Q: What does r²SCAN give for CaNaSb in No. 216?
A: The highest longitudinal piezoelectric stress constant is 0.00 C m⁻², the piezoelectric charge coefficient d33 along the direction of its maximum is 0.0 pC/N, the largest g33 over all crystal orientations is 0.4 mV m/N, the largest shear component of the piezoelectric tensor dij is 0.1 pC/N, the dh is 0.0 pC/N and the maximum electromechanical coupling coefficient k_t² is 0.0 %.

Task: estimate the r²SCAN result for PtLaSb in No. 216.
Answer: highest longitudinal piezoelectric stress constant 0.25 C m⁻², piezoelectric charge coefficient d33 along the direction of its maximum 7.2 pC/N, largest g33 over all crystal orientations 38.0 mV m/N, largest shear component of the piezoelectric tensor dij 12.5 pC/N, dh 0.0 pC/N and maximum electromechanical coupling coefficient k_t² 0.3 %